Relaxed structures from a DFT study of these cases:
- an O vacancy with added Cl near the interface of Al2O3 on Si(001)
- an O vacancy near the interface of Al2O3 on Si(001)

They can include metastable forms and reference structures, such as a clean host or a free molecule. Learned potentials proposed many of the starting structures, and made any amorphous part.

A periodic cell (Al54ClH4O92Si104, charge -1), relaxed in HSE06:
255
Lattice="10.8885 0 0 0 10.8885 0 0.0498 0.3116 31.9149" pbc="T T T"
O 1.358 4.154 0.126
O 3.951 7.041 0.143
Si 5.958 10.395 0.518
Si 8.33 2.558 0.551
Si 0.183 5.253 0.571
Si 5.047 5.891 0.551
Si 10.651 0.448 0.672
Si 7.67 8.719 0.679
Si 2.488 3.121 0.764
Si 2.976 8.208 0.761
Si 6.817 1.307 1.847
Si 9.49 4.134 1.905
Si 1.323 6.91 1.854
Si 6.728 6.936 1.878
Si 9.447 9.67 1.875
Si 1.353 1.5 2.024
Si 4.051 4.293 1.998
Si 4.256 9.635 2.023
Si 5.444 2.779 3.172
Si 8.117 5.54 3.192
Si 10.841 8.266 3.192
Si 2.765 0.087 3.264
Si 2.645 5.596 3.341
Si 8.143 0.086 3.353
Si 10.808 2.811 3.357
Si 5.465 8.219 3.405
Si 4.075 1.474 4.619
Si 6.775 4.157 4.569
Si 9.472 6.905 4.583
Si 1.335 9.61 4.577
Si 9.483 1.444 4.709
Si 1.306 4.188 4.671
Si 4.031 6.9 4.702
Si 6.811 9.589 4.722
Si 5.397 0.081 6.005
Si 10.871 0.058 5.987
Si 2.681 2.799 5.991
Si 8.103 2.824 6.002
Si 5.406 5.49 5.976
Si 10.816 5.546 5.99
Si 8.153 8.216 6.039
Si 2.656 8.265 6.001
Si 4.044 4.148 7.344
Si 1.321 1.423 7.363
Si 6.751 1.447 7.354
Si 9.47 4.171 7.367
Si 6.755 6.845 7.368
Si 1.305 6.892 7.351
Si 4.016 9.601 7.369
Si 9.514 9.598 7.361
Si 5.38 2.787 8.709
Si 10.821 2.778 8.718
Si 2.673 5.507 8.684
Si 8.107 5.498 8.747
Si 5.37 8.209 8.718
Si 10.844 8.236 8.72
Si 2.651 10.937 8.74
Si 8.122 10.962 8.69
Si 1.313 4.154 10.046
Si 6.752 9.596 10.036
Si 4.027 1.417 10.054
Si 9.442 1.419 10.103
Si 6.747 4.109 10.09
Si 4.019 6.819 10.098
Si 9.476 6.894 10.067
Si 1.274 9.577 10.117
Si 2.655 2.762 11.39
Si 10.829 5.513 11.393
Si 2.628 8.171 11.437
Si 8.101 8.251 11.41
Si 5.415 10.971 11.397
Si 8.059 2.748 11.496
Si 5.406 5.45 11.463
Si 10.756 10.916 11.478
Si 1.25 1.442 12.738
Si 9.441 4.195 12.741
Si 4.048 9.569 12.662
Si 4.078 3.998 12.787
Si 1.252 6.825 12.836
Si 6.806 6.852 12.765
Si 6.714 1.358 12.914
Si 9.345 9.593 12.892
Si 2.694 5.359 14.033
Si 5.416 8.243 14.018
Si 2.647 10.895 13.954
Si 10.726 2.798 14.069
Si 8.146 5.529 14.192
Si 10.67 8.162 14.193
Si 5.35 2.669 14.331
Si 7.997 10.912 14.398
Si 4.08 6.809 15.223
Si 1.22 9.631 15.282
Si 1.294 4.067 15.391
Si 6.863 4.102 15.548
Si 3.885 1.132 15.581
Si 9.337 1.64 15.602
Si 6.527 9.421 15.735
Si 9.444 6.816 15.777
Si 2.539 8.073 16.391
Si 0.302 0.532 16.485
Si 2.055 2.161 16.572
Si 5.6 5.726 16.647
Si 0.421 5.721 16.786
Si 8.738 3.617 16.962
O 1.508 6.995 17.079
Si 4.679 10.268 17.125
Si 7.791 7.988 17.155
Cl 6.578 1.16 17.291
O 3.555 8.913 17.451
O 6.661 6.733 17.577
H 4.721 5.112 17.661
H 0.074 11.014 17.903
O 2.29 2.347 18.215
O 0.552 5.061 18.288
O 8.13 3.277 18.548
O 8.283 8.768 18.49
O 4.595 10.587 18.737
Al 7.508 1.701 19.129
Al 1.275 3.647 19.285
Al 1.92 0.91 19.386
Al 3.587 8.855 19.421
O 1.862 10.04 19.367
O 2.708 4.729 19.515
O 5.308 7.946 19.486
Al 6.285 6.496 19.601
O 8.824 0.714 19.688
Al 1.31 6.115 19.714
O 0.547 2.048 19.763
O 5.637 4.879 19.787
O 7.965 5.838 19.801
O 2.302 7.618 19.843
Al 8.506 9.777 20.013
O 10.774 7.231 20.109
Al 7.441 4.088 20.205
O 6.532 2.419 20.341
Al 0.899 8.819 20.345
O 3.237 1.157 20.505
Al 4.09 4.559 20.541
Al 4.824 11.075 20.505
O 0.569 4.699 20.65
O 6.719 10.317 20.59
Al 9.973 1.691 20.669
Al 9.148 6.819 20.684
O 10.22 9.73 20.715
O 4.223 9.478 21.028
O 9.114 3.231 21.087
O 8.149 8.271 21.127
Al 5.898 8.706 21.102
O 6.065 6.865 21.587
O 4.314 3.236 21.668
O 3.466 5.619 21.933
O 7.018 4.182 22.047
O 5.17 0.912 22.138
O 10.672 0.979 22.098
Al 3.192 1.876 22.113
Al 5.95 2.61 22.13
Al 10.501 4.605 22.094
O 1.399 9.209 22.094
O 9.138 5.799 22.167
O 1.811 3.076 22.404
Al 10.69 10.064 22.512
Al 4.726 6.575 22.668
O 7.458 1.758 22.874
Al 8.474 3.177 22.891
Al 2.277 4.697 22.896
Al 8.234 8.538 22.921
O 6.297 9.179 22.87
Al 6.741 10.995 22.876
Al 7.347 5.641 23.1
O 0.81 5.668 23.055
O 10.033 8.337 23.158
O 8.452 10.309 23.249
O 2.302 0.856 23.281
O 10.233 3.279 23.317
Al 0.659 1.952 23.375
O 4.052 7.997 23.352
Al 2.517 8.857 23.374
O 5.597 5.641 23.865
Al 0.11 7.068 23.936
O 5.414 2.845 24.01
O 7.729 7.19 23.956
O 8.106 4.402 24.26
Al 5.067 9.238 24.323
O 10.889 10.736 24.271
O 3.076 4.289 24.424
O 5.839 10.894 24.544
O 1.54 7.924 24.553
Al 4.838 4.33 24.675
O 3.266 9.788 24.773
Al 9.254 10.515 24.837
Al 2.178 0.477 25.041
Al 5.161 1.494 25.074
O 1.133 2.131 25.194
O 10.35 6.213 25.353
O 3.512 1.637 25.615
Al 8.971 5.119 25.577
Al 7.471 7.721 25.649
O 5.792 8.33 25.682
O 8.619 9.084 25.681
Al 2.426 3.199 25.777
O 8.633 0.626 26.198
Al 2.108 8.525 26.156
O 7.799 6.132 26.43
O 4.599 4.43 26.459
O 1.532 10.301 26.466
O 5.942 2.059 26.571
O 1.92 4.913 26.628
O 9.946 4.268 26.802
O 3.552 7.484 26.755
Al 0.351 5.816 26.92
Al 3.481 5.757 27.04
Al 7.42 1.399 27.171
O 0.901 7.582 27.164
Al 8.301 9.804 27.339
Al 5.264 8.15 27.431
O 2.863 2.905 27.674
Al 4.81 2.922 27.665
O 7.35 8.328 27.682
Al 0.488 10.899 27.756
O 10.009 9.768 27.932
Al 9.738 3.022 27.98
O 8.032 2.686 28.16
Al 7.698 6.627 28.16
O 7.121 10.926 28.223
O 10.692 1.568 28.312
O 5.748 6.593 28.283
Al 10.716 8.18 28.447
O 4.76 9.458 28.395
O 9.527 6.914 28.502
Al 1.98 4.243 28.711
O 0.575 5.279 28.682
O 4.516 1.399 28.785
O 3.4 5.315 28.808
Al 2.789 1.592 28.924
O 5.684 3.829 28.94
O 1.865 11 28.969
Al 5.522 10.79 29.128
O 8.037 5.265 29.289
Al 5.068 5.439 29.409
Al 7.363 3.675 29.517
Al 9.887 5.445 29.613
O 9.959 3.542 29.676
O 1.718 2.771 29.803
O 0.591 8.656 29.864
Al 0.055 2.128 30.144
Al 1.431 9.995 30.392
O 5.706 10.903 30.86
O 0.428 0.501 31.035
O 7.54 3.178 31.143
O 5.512 5.57 31.05
O 10.305 6.014 31.19
H 8.124 8.636 31.212
H 3.312 2.763 31.601
O 2.567 9.598 31.574
O 9.749 1.985 31.898

A periodic cell (Al54ClH4O92Si104, net moment 1 μB), relaxed in HSE06:
255
Lattice="10.8885 0 0 0 10.8885 0 0.0498 0.3116 31.9149" pbc="T T T"
O 1.466 4.24 0.041
O 4.043 7.069 0.121
Si 0.248 5.282 0.54
Si 5.12 5.906 0.548
Si 6.013 10.42 0.51
Si 8.373 2.564 0.562
Si 10.703 0.432 0.705
Si 2.57 3.184 0.71
Si 3.05 8.23 0.72
Si 7.745 8.759 0.657
Si 1.397 6.942 1.824
Si 6.82 6.963 1.847
Si 6.88 1.319 1.857
Si 9.58 4.147 1.883
Si 9.504 9.684 1.903
Si 1.443 1.545 1.972
Si 4.122 4.324 1.996
Si 4.32 9.659 2.001
Si 2.861 0.144 3.235
Si 5.535 2.823 3.164
Si 8.225 5.58 3.164
Si 0.052 8.301 3.184
Si 0.025 2.847 3.335
Si 2.729 5.644 3.325
Si 8.224 0.124 3.365
Si 5.559 8.256 3.376
Si 6.886 4.203 4.544
Si 4.178 1.515 4.606
Si 9.581 6.939 4.568
Si 1.444 9.66 4.551
Si 9.592 1.486 4.69
Si 1.408 4.23 4.657
Si 4.134 6.943 4.681
Si 6.9 9.622 4.716
Si 5.527 5.543 5.948
Si 0.104 0.112 5.962
Si 5.511 0.137 5.997
Si 2.8 2.853 5.972
Si 8.228 2.882 5.978
Si 0.049 5.6 5.979
Si 2.779 8.328 5.978
Si 8.273 8.264 6.018
Si 1.446 1.475 7.337
Si 6.886 1.507 7.336
Si 4.177 4.201 7.318
Si 9.596 4.227 7.348
Si 6.883 6.895 7.341
Si 1.438 6.954 7.333
Si 9.645 9.651 7.332
Si 4.139 9.659 7.358
Si 2.784 0.119 8.721
Si 8.274 0.138 8.659
Si 0.08 2.845 8.685
Si 5.528 2.86 8.689
Si 2.826 5.574 8.653
Si 8.247 5.564 8.721
Si 0.101 8.314 8.698
Si 5.517 8.271 8.686
Si 4.175 1.488 10.022
Si 1.476 4.214 10.008
Si 9.625 6.963 10.03
Si 6.91 9.656 9.995
Si 9.605 1.487 10.066
Si 6.893 4.193 10.077
Si 4.179 6.885 10.068
Si 1.427 9.647 10.108
Si 5.563 0.136 11.333
Si 0.123 5.599 11.329
Si 8.228 2.823 11.44
Si 2.833 2.85 11.356
Si 2.806 8.24 11.401
Si 8.259 8.318 11.366
Si 0.048 0.134 11.455
Si 5.574 5.553 11.457
Si 4.237 9.623 12.633
Si 1.465 1.532 12.718
Si 9.626 4.281 12.653
Si 6.856 1.435 12.815
Si 4.234 4.106 12.771
Si 1.448 6.884 12.787
Si 6.969 6.968 12.771
Si 9.522 9.664 12.819
Si 2.881 10.975 13.904
Si 0.09 2.96 13.965
Si 2.873 5.469 14.052
Si 8.375 5.633 14.087
Si 10.908 8.262 14.077
Si 5.596 8.37 14.052
Si 5.521 2.732 14.241
Si 8.102 10.954 14.256
Si 1.457 9.704 15.21
Si 9.615 1.566 15.256
Si 4.28 6.915 15.266
Si 1.511 4.141 15.441
Si 7 4.248 15.379
Si 4.068 1.247 15.547
Si 9.651 6.978 15.619
Si 6.715 9.586 15.776
Si 0.467 0.566 16.336
Si 2.76 8.229 16.395
Si 2.206 2.157 16.577
Si 5.831 5.815 16.623
Si 8.492 2.998 16.682
Si 0.612 5.919 16.671
Si 8.008 8.042 17.028
O 1.716 7.121 17.055
Si 4.862 10.498 17.213
Cl 6.878 1.74 17.432
O 6.948 6.795 17.391
O 3.737 9.135 17.609
H 0.035 0.186 17.71
H 5.076 5.162 17.717
O 9.196 3.537 18.021
O 2.461 1.992 18.171
O 0.389 5.28 18.179
O 8.527 8.7 18.4
O 5.098 11.067 18.827
Al 10.61 3.807 19.027
Al 1.55 0.974 19.266
Al 3.701 8.39 19.337
O 1.493 10.124 19.285
O 5.35 7.688 19.438
Al 6.859 0.737 19.59
O 0.153 2.13 19.553
O 8.625 0.524 19.651
Al 1.203 6.067 19.685
O 2.428 4.829 19.757
O 2.235 7.594 19.776
O 7.869 5.506 19.908
Al 6.247 6.257 19.897
O 5.468 4.706 19.961
Al 8.603 9.491 19.977
O 10.771 7.237 20.189
Al 0.857 8.83 20.314
O 6.43 2.262 20.357
Al 7.265 3.849 20.446
O 6.867 10.006 20.445
O 10.631 4.838 20.481
Al 4.214 11.084 20.529
O 2.716 1.079 20.631
Al 9.722 1.512 20.61
Al 3.847 4.48 20.607
Al 9.261 6.394 20.735
O 4.154 9.364 20.746
O 10.159 9.663 20.792
Al 5.839 8.646 21.05
O 8.859 3.017 21.105
O 8.219 7.949 21.095
O 5.971 6.816 21.639
O 4.027 3.062 21.683
O 5.169 0.68 21.939
O 10.578 0.94 22.032
Al 2.555 2.1 22.031
O 3.447 5.561 22.07
O 1.368 9.236 22.121
Al 5.702 2.436 22.175
O 1.36 3.407 22.211
O 6.816 4.039 22.192
Al 10.533 4.378 22.222
O 9.026 5.555 22.352
Al 10.62 10.027 22.494
Al 4.689 6.523 22.777
Al 8.245 8.368 22.845
O 6.107 9.125 22.793
O 7.288 1.634 22.939
Al 6.621 10.877 22.915
Al 8.286 3.067 22.972
Al 2.177 4.77 22.979
O 0.702 5.699 23.035
Al 7.292 5.509 23.236
O 10.005 8.321 23.233
O 8.295 10.153 23.225
O 2.017 1.123 23.38
O 10.021 3.098 23.449
O 3.934 7.938 23.381
Al 2.406 8.788 23.427
Al 0.251 1.684 23.652
O 5.234 2.726 24
O 5.516 5.563 23.972
Al 10.899 7.023 24.008
O 7.627 7.138 23.962
O 10.642 10.846 24.245
Al 4.946 9.204 24.305
O 2.933 4.114 24.409
O 7.951 4.263 24.4
O 5.737 10.837 24.547
O 1.452 7.889 24.626
O 3.192 9.905 24.595
Al 4.699 4.222 24.697
Al 9.036 10.443 24.825
Al 2.149 0.494 25.106
Al 5.059 1.423 25.13
O 0.97 2.037 25.422
O 10.251 6.129 25.381
Al 8.868 5.04 25.649
O 3.425 1.612 25.725
Al 7.355 7.675 25.661
O 5.672 8.295 25.675
O 8.518 9.02 25.712
Al 2.273 3.176 25.883
O 8.494 0.577 26.181
Al 1.941 8.414 26.273
O 1.441 10.21 26.433
O 4.455 4.359 26.475
O 1.832 4.929 26.544
O 7.708 6.098 26.453
O 5.856 2.03 26.59
O 3.431 7.449 26.798
O 9.869 4.217 26.859
Al 0.265 5.724 26.957
Al 3.364 5.707 27.093
Al 7.332 1.368 27.198
O 0.752 7.503 27.222
Al 8.2 9.754 27.368
Al 5.173 8.116 27.452
Al 4.699 2.874 27.694
O 7.232 8.281 27.695
O 2.722 2.915 27.768
Al 0.402 10.856 27.751
O 9.918 9.721 27.939
Al 9.668 2.964 28.036
O 7.956 2.64 28.193
Al 7.601 6.58 28.187
O 7.033 10.884 28.232
O 5.638 6.539 28.274
O 10.596 1.499 28.368
O 4.674 9.43 28.406
Al 10.596 8.137 28.51
O 9.416 6.873 28.557
O 0.518 5.215 28.71
O 4.413 1.355 28.787
Al 1.902 4.19 28.948
O 3.307 5.28 28.87
O 1.791 10.936 28.934
Al 2.687 1.541 28.964
O 5.591 3.78 28.96
Al 5.442 10.757 29.15
O 7.953 5.209 29.298
Al 4.996 5.4 29.438
Al 7.27 3.628 29.552
Al 9.805 5.396 29.647
O 9.908 3.504 29.709
O 1.636 2.675 29.921
O 0.534 8.611 29.886
Al 10.841 2.055 30.214
Al 1.405 9.94 30.39
O 5.712 10.923 30.858
O 5.536 5.545 31.044
O 0.411 0.423 31.057
O 7.544 3.148 31.166
O 10.306 6.005 31.182
H 8.221 8.699 31.19
H 3.426 2.875 31.538
O 2.628 9.573 31.492
O 9.791 1.967 31.893

A periodic cell (Al54H4O93Si104), relaxed in r2SCAN:
255
Lattice="10.8885 0 0 0 10.8885 0 0.0498 0.3116 31.9149" pbc="T T T"
O 1.452 4.222 0.027
O 4.025 7.06 0.101
Si 8.36 2.558 0.538
Si 0.238 5.274 0.529
Si 5.103 5.894 0.53
Si 5.998 10.411 0.488
Si 7.725 8.736 0.63
Si 10.691 0.419 0.674
Si 2.558 3.162 0.696
Si 3.038 8.229 0.704
Si 6.863 1.311 1.838
Si 1.382 6.936 1.808
Si 6.799 6.946 1.837
Si 9.562 4.136 1.869
Si 9.488 9.666 1.87
Si 1.423 1.523 1.956
Si 4.102 4.311 1.982
Si 4.307 9.649 1.994
Si 2.832 0.12 3.227
Si 5.507 2.803 3.154
Si 8.198 5.556 3.158
Si 0.024 8.281 3.17
Si 8.2 0.101 3.344
Si 10.887 2.824 3.322
Si 2.703 5.627 3.313
Si 5.534 8.236 3.37
Si 6.853 4.178 4.544
Si 1.41 9.636 4.548
Si 4.147 1.494 4.598
Si 1.378 4.21 4.646
Si 9.551 6.918 4.561
Si 9.561 1.461 4.681
Si 4.104 6.921 4.676
Si 6.874 9.603 4.707
Si 0.064 0.082 5.965
Si 5.476 0.11 5.993
Si 2.762 2.828 5.969
Si 8.188 2.846 5.981
Si 5.487 5.516 5.952
Si 0.011 5.571 5.976
Si 8.236 8.236 6.016
Si 2.74 8.297 5.981
Si 1.406 1.449 7.339
Si 6.841 1.471 7.349
Si 4.132 4.173 7.326
Si 9.555 4.197 7.348
Si 1.393 6.921 7.339
Si 6.843 6.868 7.346
Si 9.602 9.619 7.34
Si 4.101 9.632 7.358
Si 2.742 0.089 8.727
Si 8.22 0.09 8.682
Si 0.029 2.809 8.695
Si 5.477 2.828 8.704
Si 2.77 5.536 8.672
Si 8.199 5.529 8.731
Si 5.471 8.239 8.698
Si 0.049 8.273 8.713
Si 4.12 1.458 10.046
Si 1.409 4.179 10.035
Si 6.856 9.608 10.035
Si 9.549 1.45 10.08
Si 6.845 4.157 10.095
Si 4.129 6.851 10.079
Si 9.569 6.923 10.056
Si 1.38 9.615 10.111
Si 2.761 2.81 11.399
Si 0.043 5.549 11.379
Si 2.753 8.206 11.418
Si 8.197 8.253 11.43
Si 5.512 10.998 11.371
Si 8.173 2.779 11.473
Si 5.515 5.512 11.481
Si 10.876 10.975 11.471
Si 9.552 4.222 12.727
Si 4.177 9.591 12.658
Si 1.379 1.483 12.762
Si 4.176 4.071 12.797
Si 1.387 6.85 12.803
Si 6.904 6.885 12.85
Si 6.813 1.395 12.869
Si 9.47 9.626 12.856
Si 2.801 10.923 13.957
Si 10.879 2.895 14.078
Si 2.819 5.444 14.083
Si 10.843 8.216 14.128
Si 5.544 8.349 14.102
Si 8.258 5.489 14.235
Si 5.46 2.705 14.29
Si 8.089 10.938 14.331
Si 4.202 6.909 15.301
Si 1.372 9.664 15.287
Si 9.499 1.573 15.459
Si 1.462 4.118 15.473
Si 4.011 1.227 15.56
Si 6.889 4.087 15.609
Si 9.572 6.915 15.651
Si 6.683 9.573 15.821
Si 0.399 0.534 16.437
Si 2.692 8.203 16.495
Si 2.171 2.139 16.631
Si 5.711 5.782 16.688
Si 0.531 5.868 16.707
Si 8.122 2.636 17.085
O 1.637 7.07 17.125
Si 7.95 7.997 17.074
Si 4.855 10.534 17.228
O 6.878 6.743 17.436
O 3.718 9.123 17.63
O 7.126 1.497 17.66
H 4.855 5.247 17.765
H 10.901 11.025 17.812
O 2.519 1.982 18.199
O 0.26 5.187 18.177
O 8.862 3.422 18.345
O 8.523 8.669 18.414
O 5.066 0.238 18.783
Al 10.439 3.79 19.115
Al 6.961 0.852 19.327
Al 1.599 0.993 19.314
O 1.536 10.139 19.276
O 5.39 7.718 19.438
Al 3.734 8.411 19.381
O 0.187 2.148 19.54
O 8.722 0.537 19.641
O 2.507 4.876 19.634
Al 1.211 6.046 19.656
O 2.265 7.601 19.794
O 5.539 4.736 19.881
O 7.954 5.577 19.892
Al 6.314 6.285 19.866
Al 8.631 9.565 19.957
O 10.789 7.27 20.117
O 6.522 2.283 20.298
Al 7.399 3.852 20.328
Al 0.891 8.844 20.302
O 6.88 10.089 20.32
Al 4.315 0.238 20.515
Al 3.907 4.516 20.521
O 10.721 4.88 20.501
Al 9.782 1.508 20.623
O 2.78 1.082 20.652
Al 9.292 6.482 20.737
O 4.221 9.404 20.76
O 10.202 9.681 20.785
Al 5.941 8.7 20.995
O 8.983 3.062 21.102
O 8.227 8.032 21.088
O 4.097 3.111 21.619
O 6.058 6.82 21.627
O 5.224 0.737 21.95
O 10.649 0.96 22.041
Al 2.639 2.14 22.026
O 3.488 5.604 21.996
Al 5.787 2.491 22.096
O 6.901 4.078 22.105
O 1.412 9.255 22.108
O 1.428 3.443 22.181
Al 10.593 4.418 22.225
O 9.089 5.619 22.343
Al 10.663 10.043 22.489
Al 4.732 6.554 22.722
Al 8.251 8.435 22.844
O 6.209 9.167 22.751
O 7.365 1.689 22.909
Al 2.241 4.813 22.939
Al 6.689 10.943 22.882
Al 8.347 3.123 22.95
O 0.765 5.741 23.025
Al 7.319 5.563 23.161
O 10.03 8.353 23.214
O 8.366 10.22 23.213
O 4.003 7.977 23.344
O 2.082 1.176 23.382
Al 2.467 8.818 23.403
O 10.084 3.143 23.463
Al 0.307 1.714 23.653
O 5.551 5.597 23.928
O 7.663 7.175 23.946
O 5.291 2.768 23.952
Al 0.049 7.06 23.985
Al 5.013 9.243 24.269
O 10.712 10.866 24.253
O 2.984 4.148 24.375
O 7.973 4.314 24.354
O 5.811 10.87 24.525
O 1.499 7.924 24.605
O 3.258 9.941 24.569
Al 4.753 4.256 24.663
Al 9.094 10.485 24.82
Al 2.213 0.52 25.091
Al 5.116 1.462 25.079
O 1.012 2.061 25.43
O 10.278 6.169 25.358
Al 8.891 5.075 25.611
Al 7.396 7.701 25.636
O 3.486 1.652 25.708
O 5.716 8.328 25.653
O 8.554 9.056 25.7
Al 2.314 3.212 25.852
O 8.562 0.621 26.178
Al 1.982 8.439 26.255
O 4.49 4.386 26.447
O 7.734 6.124 26.439
O 1.497 10.235 26.415
O 1.862 4.96 26.51
O 5.904 2.064 26.553
O 9.892 4.247 26.83
O 3.471 7.474 26.77
Al 0.293 5.749 26.927
Al 3.396 5.733 27.062
Al 7.369 1.396 27.171
O 0.789 7.528 27.206
Al 5.203 8.141 27.423
Al 8.238 9.777 27.361
Al 4.727 2.89 27.65
O 2.747 2.941 27.748
O 7.263 8.311 27.693
Al 0.436 10.889 27.71
O 9.961 9.744 27.933
Al 9.695 2.989 28.003
O 7.983 2.666 28.174
Al 7.625 6.606 28.173
O 7.061 10.912 28.211
O 10.625 1.525 28.343
O 5.664 6.563 28.259
O 4.686 9.451 28.38
O 9.443 6.896 28.54
Al 10.632 8.154 28.498
O 0.539 5.233 28.689
O 4.442 1.374 28.753
O 3.325 5.309 28.846
Al 2.714 1.56 28.938
O 5.607 3.797 28.929
Al 1.927 4.209 28.925
O 1.814 10.951 28.916
Al 5.463 10.778 29.116
O 7.967 5.232 29.291
Al 5.014 5.417 29.41
Al 7.284 3.646 29.523
Al 9.822 5.413 29.624
O 9.924 3.523 29.692
O 1.657 2.69 29.904
O 0.563 8.595 29.895
Al 10.858 2.071 30.186
Al 1.421 9.95 30.365
O 5.703 10.926 30.836
O 0.412 0.427 31.028
O 5.535 5.539 31.03
O 7.534 3.149 31.141
O 10.302 6.014 31.173
H 8.189 8.667 31.159
H 3.429 2.848 31.536
O 2.638 9.595 31.486
O 9.778 1.962 31.872
